{"formula": "orthorhombic ordered Nb0.5Ta0.5ZrSi2", "sg": "Pmmm, #47", "xc": "DFT (PBE)", "density of states within about 0.2 eV of the Fermi level [states/eV per atom]": 0.445}
{"formula": "cubic Li2O (dilithium oxide)", "sg": "Pn-3m, #224", "xc": "WC", "calculated smallest direct gap [eV]": 3.143}
{"formula": "Sn2VSe6", "case": "2D sheet, +0.75% in-plane biaxial strain", "xc": "DFT-LDA", "work function [eV]": 5.83}
{"formula": "tetragonal AlCu", "sg": "P4/mmm, #123", "xc": "DFT (PBEsol)", "remark": "without LO-TO splitting", "highest zone-center phonon frequency [cm-1]": 263}
{"formula": "monoclinic ordered LiGa0.5Al0.5O2", "sg": "C2/m, #12", "case": "+2% (001) biaxial strain, out-of-plane dimension fixed", "xc": "DFT (PBE)", "energy relative to the unstrained cell [meV/atom]": 5.901, "mean in-plane stress, positive in tension [GPa]": 5.578}
{"formula": "tetragonal LaYAl2O6", "sg": "I-42m, #121", "case": "uniaxial [001] strain of -3%", "xc": "DFT (PBEsol)", "lattice constant a [Å]": 5.314, "lattice constant c [Å]": 7.319, "density [g/cm³]": 6.070, "mean distance to the nearest neighbour [Å]": 1.974, "shortest distance from Al to its first shell of neighbours [Å]": 1.830, "longest distance from Al to its first shell of neighbours [Å]": 1.915}
{"formula": "monoclinic ordered Sn0.75Ge0.25Se", "sg": "Cm, #8", "xc": "DFT-LDA", "volume [Å³/atom]": 24.9}
{"formula": "hexagonal MoVP2I2", "sg": "P-6m2, #187", "case": "external pressure of 0.5 GPa", "xc": "DFT-LDA", "remark": "doubtful", "volume [Å³/atom]": 21.1}
{"formula": "monoclinic FeRuCo2Ni2", "sg": "Pm, #6", "case": "uniaxial [010] strain of +2%", "xc": "DFT (PBE)", "net magnetic moment [μB/atom]": 1.14}
{"formula": "rhombohedral ordered Hg0.5Zn0.5S0.5Se0.5", "sg": "R3m, #160", "case": "uniaxial [0001] strain of -1.2%", "xc": "Stillinger-Weber (force field)", "energy relative to the unstrained cell [meV/atom]": 0.909, "uniaxial stress, positive in tension [GPa]": -1.018}
{"formula": "trigonal TiCu", "sg": "P3m1, #156", "xc": "MACE-MPA-0 (machine-learned potential)", "remark": "without LO-TO splitting", "highest zone-center phonon frequency [cm-1]": 225}
{"formula": "hexagonal close-packed nickel", "case": "ferromagnetically ordered", "xc": "DFT (PBEsol)", "lattice constant a [Å]": 2.447, "lattice constant c [Å]": 4.014, "density [g/cm³]": 9.367, "mean distance to the nearest neighbour [Å]": 2.447, "measured": "Ni (fcc, Fm-3m): density = 8.8 g/cm³ (298 K); Ni (α, hcp, P63/mmc): a = 2.5, c = 4.09 Å"}